formula & space group & case & functional & total energy per atom referenced to zero strain [meV atom⁻¹] & mean in-plane normal stress in the tension-positive convention [GPa] \\
\hline
Mg$_2$CdIn$_2$SiO$_8$ & Cm, monoclinic & +1.6% (001) biaxial strain, out-of-plane dimension fixed & PET-OMAD-S (machine-learned potential) & 6.157 & 4.995 \\
Ga$_3$Al$_3$N$_2$P$_4$ & Cm, monoclinic & under biaxial strain of +0.8% in the (010) plane & SevenNet-0+D3(BJ) (machine-learned potential) & 0.914 & 1.067 \\